Computed values

formula & space group & system & method & result \\
\hline
Bi2O6PdSr & R3 & - & GGA-PBEsol & theoretical smallest direct gap 1.057 eV \\
layered perovskite strontium pyroniobate & Cmc2_1 & biaxially strained by -4.5% in the (001) plane & PET-OMAD-S (machine-learned potential) & elastic strain energy 28.94 meV per atom; mean in-plane stress (negative in compression) -7.499 GPa \\
AgCuO4S & I-4 & - & MACE-MPA-0 (machine-learned potential) & atomic volume 14.3 Å^3/atom \\
Ru6Ti5 & Immm & biaxially strained by -1% in the (100) plane & PET-OMAD-S (machine-learned potential) & elastic strain energy 2.989 meV per atom; mean in-plane stress (negative in compression) -3.543 GPa \\